Simulation summary

We ran GGA-PBEsol on TaNb2W3 (Amm2) and found that its ΔEf is -0.08 eV per atom. We ran GGA-PBEsol on ordered Sc₀.₅Al₀.₅N (Pmc2₁) and found that its computed Eg is 1.63 eV. When vacancy-ordered double perovskite Rb2SnBr6 (Fm-3m) (+2.25% biaxial strain in the (001) plane) is calculated with r²SCAN, the density is 4.027 g/cc, the average nearest-neighbour interatomic distance is 2.885 Å, the minimum first-shell coordination distance d_min of Br is 2.612 Å, the first-shell Br bond distance (max.) is 2.632 Å and the εzz (z normal to the (001) plane) is -2.398 %. We ran r2SCAN+D4 on BaInBO₃F₂ (P6₃/m) and found that its conduction-band effective mass is 0.51 m₀.